At the r2SCAN with HSE06 band edges level, Ti on Hf's site in HfZrO4 (space group P-1) (an ordered alloy) (remark: this method missed its lab check on levels) shows an E_ZPL (hole capture, initial charge -1) of 3.99 eV, a reorganisation energy λ for hole capture by a centre of charge -1 of 0.88 eV, an avg. phonon energy (h⁺ capture at q = -1) of 73 meV, a lower bound to the Huang-Rhys S factor for hole capture at a centre in charge state -1 of 11.9, a classical activation energy for non-radiative capture of a hole by the defect with charge -1 of 2.77 eV and a PL FWHM (300 K, hole capture, initial charge -1) of 0.63 eV.

According to HSE, the point defect Cu_{C} in 4H-carborundum (space group P63mc) (substitutional site 2a, coordination number 4 with Si ligands, mean bond length at the site 1.89 Å) (remark: this method missed its lab check on levels) has an E_ZPL (hole capture, initial charge 0) of 1.80 eV, a reorganisation energy λ for hole capture by a centre of charge 0 of 0.46 eV, an avg. phonon energy (h⁺ capture at q = 0) of 69 meV, a lower bound to the Huang-Rhys S factor for hole capture at a centre in charge state 0 of 6.7, a classical activation energy for non-radiative capture of a hole by the defect with charge 0 of 0.96 eV and an emission maximum assuming radiative hole capture by a center of charge 0 of 1.34 eV.

According to r2SCAN with HSE06 band edges, the point defect Au_{Al} in InAl7N8 (space group Cm) (chemically ordered alloy, 4b site, 4 N neighbors, mean bond length 1.90 Å) (remark: a lower state may be missing) has a zero-phonon transition energy for electron capture by the q = 0 defect of 2.64 eV, a Franck–Condon shift for electron capture at charge 0 of 0.51 eV, a ⟨ħω⟩ (e⁻ capture, initial q = 0) of 73 meV, a lower-bound estimate of the Huang–Rhys parameter S for electron trapping in charge state 0 of 6.9, a classical activation energy for non-radiative electron capture by a centre of charge 0 of 2.26 eV and a free-to-bound emission linewidth at 300 K (electron capture in charge state 0) of 0.48 eV.

According to DD-RSH-CAM, the point defect Si_{Ba} in tetragonal barium metatitanate (remark: the perfect host is probably unstable at 0 K) has an E_ZPL (hole capture, initial charge +1) of 3.61 eV, a reorganisation energy λ for hole capture by a centre of charge +1 of 1.60 eV, an avg. phonon energy (h⁺ capture at q = +1) of 67 meV, a lower bound to the Huang-Rhys S factor for hole capture at a centre in charge state +1 of 24.0, a classical activation energy for non-radiative capture of a hole by the defect with charge +1 of 0.63 eV and an emission maximum assuming radiative hole capture by a center of charge +1 of 2.01 eV.